Calculated properties

MgCdGe₂P₄ (I4̄, #82)
functional: the study of doping limits (r2SCAN+rVV10, against HSE06's band edges)
n-type Fermi-level pinning position below the conduction band edge: 0.41 eV
p-type dopability limit above the valence band edge: 0.30 eV
higher of the two doping limits, each measured into the gap from its band edge: 0.41 eV

β-As₂Te₃
functional: rev-vdW-DF2
density: 6.26 g/cm3
E_hull (compound itself excluded from the hull): -5 meV per atom
expt.: As2Te3 (monoclinic, C2/m): density 6 g/cm³ (single crystal, 293 K)

Ca2LaAgF8 (I4/mmm)
functional: HSE
calculated Eg^dir: 5.66 eV
density: 4.45 g/cm3
E_hull (compound itself excluded from the hull): 17 meV per atom

Ca5P8 (C2/m), (010) surface
functional: r²SCAN
E_surf: 0.7 J/m2

TmAgPb (P6̄2m, #189), (112̄1) surface
functional: r²SCAN
E_surf: 1.0 J/m2

Hf₄Co₇Ge₆ (Im3̄m, #229), (110) surface
functional: r²SCAN
adsorption energy of intact NH₃ (r²SCAN): -1.24 eV

Hf₃Tc₂Ni (P4/mmm, #123)
functional: r²SCAN
volume: 17 A^3/atom

Ba₂AsS₃I (Pnma, #62)
functional: r2SCAN+rVV10
volume: 30 A^3/atom

CaTi₅O₁₁ (P2₁/c, #14)
functional: evGW0
calculated VBM–CBM gap: 4.9 eV

Mg2HgTe3 (Cc)
functional: HSE
calculated VBM–CBM gap: 2.0 eV

Al5As3Se3 (Pmm2), (121) surface
functional: r²SCAN
E_surf: 0.8 J/m2

TlAsSe3 (P21), (001) surface
functional: HSE06, as a correction to r2SCAN+rVV10
ionization energy (HSE06): 5.75 eV
E_vac − E_CBM (HSE06, most stable face): 4.14 eV

Ba₅GeTa₃₆O₉₆ (C2, #5)
functional: r²SCAN
density: 8.07 g/cm3
E_hull (compound itself excluded from the hull): 7 meV per atom
cohesive energy per atom: 7.27 eV per atom

Li₄Pd₂Sn (P1, #1)
functional: r2SCAN+rVV10
formation energy from the elements: -0.4 eV per atom

Sc2BiTe (P63/mmc)
functional: r2SCAN+rVV10
magnetization M: 0.0 μB/atom

V6PtGa (Pm-3)
functional: r2SCAN+rVV10
volume: 14 A^3/atom